Simulation summary

Q: What does DFT-PBE give for CoRuCr6N2 (P4/mmm, no. 123)?
A: The electronic DOS in a window of about ±0.2 eV centered on the Fermi energy is 1.327 states/eV per atom and the spin polarization near EF is 6.77 %.

Task: estimate the r2SCAN+D4 result for ordered AgGaS0.5Se1.5 (P3m1, no. 156) (at the lattice parameters of In2Ga2SSe3).
Answer: electronic DOS in a window of about ±0.2 eV centered on the Fermi energy 0.404 states/eV per atom

Task: estimate the revPBE+D3(BJ) result for In2Pb (Fm-3m) (on the lattice of Mg2Pb) (remark: doubtful).
Answer: electronic DOS in a window of about ±0.2 eV centered on the Fermi energy 0.204 states/eV per atom

Task: estimate the PBE+rVV10L result for MnCo6Pt (P4/mmm) (+1.5% biaxial strain in the (100) plane) (remark: doubtful: the average over energy may be far from the value at the Fermi level itself, and can even change the other way).
Answer: electronic DOS in a window of about ±0.2 eV centered on the Fermi energy 1.570 states/eV per atom and spin polarization near EF -23.69 %

Task: estimate the LDA (VWN) result for ruthenium metal (Im-3m, no. 229).
Answer: electronic DOS in a window of about ±0.2 eV centered on the Fermi energy 1.875 states/eV per atom and mean carrier speed at the Fermi energy 3.812 10⁵ m/s

Task: estimate the DFT (LDA) result for ZrIrSi2 (Pmc21) (remark: doubtful: the average over energy may be far from the value at the Fermi level itself, and can even change the other way).
Answer: electronic DOS in a window of about ±0.2 eV centered on the Fermi energy 0.489 states/eV per atom

Task: estimate the DFT-PBEsol result for Ni3PdGe4 (Pm, no. 6) (-2.4% (010) biaxial strain, out-of-plane dimension fixed).
Answer: electronic DOS in a window of about ±0.2 eV centered on the Fermi energy 0.268 states/eV per atom, energy difference ΔE with respect to the unstrained lattice 18.15 meV/atom and direction-averaged in-plane stress σip (positive for tension) -8.822 GPa

Q: What does DFT-r2SCAN give for Ni3Pd2PtRu2 (Pmm2, no. 25)?
A: The electronic DOS in a window of about ±0.2 eV centered on the Fermi energy is 1.519 states/eV per atom.

Q: What does DFT-PBEsol give for PdCuCoSn (P3m1) (remark: doubtful)?
A: The electronic DOS in a window of about ±0.2 eV centered on the Fermi energy is 0.666 states/eV per atom.

Task: estimate the PBE+D3(BJ) result for ordered Ga0.5In0.5As0.5Sb0.5 (R3m, no. 160).
Answer: electronic DOS in a window of about ±0.2 eV centered on the Fermi energy 0.117 states/eV per atom, VRH shear modulus G 22.71 GPa, Hill-averaged Young's modulus 58.93 GPa, C11 77.84 GPa, C12 34.94 GPa and C13 28.91 GPa

Q: What does GFN1-xTB (tight binding) give for SiC (I-4m2) (+1% biaxial strain in the (001) plane)?
A: The electronic DOS in a window of about ±0.2 eV centered on the Fermi energy is 0.322 states/eV per atom, the energy difference ΔE with respect to the unstrained lattice is 0.605 meV/atom and the direction-averaged in-plane stress σip (positive for tension) is 0.890 GPa.

Task: estimate the DFT-PBE result for Zn5Ge (R32) (on the lattice of Zn5Sb).
Answer: electronic DOS in a window of about ±0.2 eV centered on the Fermi energy 0.295 states/eV per atom

Q: What does DFT-PBE give for hcp scandium (at a pressure of 1.5 GPa)?
A: The electronic DOS in a window of about ±0.2 eV centered on the Fermi energy is 1.964 states/eV per atom and the mean carrier speed at the Fermi energy is 2.372 10⁵ m/s.

Task: estimate the DFT-PBEsol result for ordered GeS0.5Te0.5 (P4/nmm, no. 129) (at a pressure of 3 GPa) (remark: doubtful).
Answer: electronic DOS in a window of about ±0.2 eV centered on the Fermi energy 0.063 states/eV per atom

Task: estimate the DFT-PBEsol result for PdZrTe2S2 (P2/m, no. 10).
Answer: electronic DOS in a window of about ±0.2 eV centered on the Fermi energy 0.294 states/eV per atom

Task: estimate the DFT-PBEsol result for corundum-type titanium sesquioxide (R-3c, no. 167) ((0001) biaxial strain, ε = +1%) (remark: doubtful).
Answer: electronic DOS in a window of about ±0.2 eV centered on the Fermi energy 0.379 states/eV per atom

Task: estimate the DFT-PBE result for TiAlN2 (P-4m2).
Answer: electronic DOS in a window of about ±0.2 eV centered on the Fermi energy 0.591 states/eV per atom, mean carrier speed at the Fermi energy 2.941 10⁵ m/s, direction-averaged ωp 3.724 eV, Drude plasma frequency for light polarized in the basal plane 4.162 eV, intraband plasma frequency ωp (E ∥ c) 2.638 eV and (ρλ)_avg over directions 12.13 10⁻¹⁶ Ω m²

Q: What does vdW-DF-cx give for ordered Si0.5Sn0.5 (Pm-3m, no. 221)?
A: The electronic DOS in a window of about ±0.2 eV centered on the Fermi energy is 0.531 states/eV per atom, the mean carrier speed at the Fermi energy is 14.48 10⁵ m/s and the relative energy vs. the R-3m polymorph is 129.7 meV/atom.

Task: estimate the DFT-r2SCAN result for GdBa (Pm-3m, no. 221) ((001) biaxial strain, ε = -2%) (remark: doubtful).
Answer: electronic DOS in a window of about ±0.2 eV centered on the Fermi energy 1.031 states/eV per atom and spin polarization near EF 2.38 %

Task: estimate the DFT-PBEsol result for GeSi4C4Sn (P3m1) (-2% biaxial strain in the (10-10) plane).
Answer: electronic DOS in a window of about ±0.2 eV centered on the Fermi energy 0.120 states/eV per atom, energy difference ΔE with respect to the unstrained lattice 10.61 meV/atom and direction-averaged in-plane stress σip (positive for tension) -6.744 GPa

Task: estimate the DFT-r2SCAN result for Cu2WTi (Pmm2, no. 25).
Answer: electronic DOS in a window of about ±0.2 eV centered on the Fermi energy 0.751 states/eV per atom and mean carrier speed at the Fermi energy 3.977 10⁵ m/s

Task: estimate the DFT (LDA) result for RuTaN (P4/nmm, no. 129).
Answer: electronic DOS in a window of about ±0.2 eV centered on the Fermi energy 0.723 states/eV per atom

Task: estimate the DFT-PBE result for WV2TiN4 (Pmm2, no. 25) ((001) biaxial strain, ε = +1.6%) (remark: doubtful).
Answer: electronic DOS in a window of about ±0.2 eV centered on the Fermi energy 0.133 states/eV per atom

Q: What does DFT-PBEsol give for a sheet of NbSe2 (on the lattice of MoSe2)?
A: The electronic DOS in a window of about ±0.2 eV centered on the Fermi energy is 1.043 states/eV per atom.